SrPd4Bi2 (#140), neutral interstitial H atom (H_i), 28-atom cell, from the pure elements | AM05 (remark: doubtful: it includes the strain energy of another functional's geometry) | E_f: 0.23 eV
Hf3Zr3PdSb2 (#157), neutral vacant Zr site (VZr), 27-atom cell, from the pure elements | r2SCAN | E_f: 3.08 eV
Hf2Ti3VN6 (Pm), neutral V-on-Ti antisite (site 1 of 3), 24-atom cell, from the pure elements | r2SCAN+rVV10 (remark: doubtful: it includes the strain energy of another functional's geometry) | E_f: 1.39 eV
CsK2Br3 (Immm), neutral Br vacancy (site 2 of 2), 30-atom cell, from the pure elements | LDA | E_f: 4.35 eV
WMo8 (#139), neutral W antisite on the Mo site (WMo) (next to 8 Mo), 27-atom cell, W-rich | PBEsol | E_f: -0.02 eV
Cd4HgZnS6 (#156), neutral Hg antisite on the S site (HgS) (site 5 of 6), 36-atom cell, from the pure elements | LDA (remark: doubtful: it includes the strain energy of another functional's geometry) | E_f: 3.50 eV
AgAlSiTe4 (I-4), neutral Al vacancy, 35-atom cell, from the pure elements | SevenNet-l3i5 (machine-learned potential) | E_f: 1.92 eV
Y3Fe4Ga4 (#121), neutral vacant Ga site (VGa), 33-atom cell, from the pure elements | r2SCAN (remark: doubtful: the cells may differ in a second way, such as a distortion that only some of them made, so their differences needn't come from the stated change) | E_f: 1.80 eV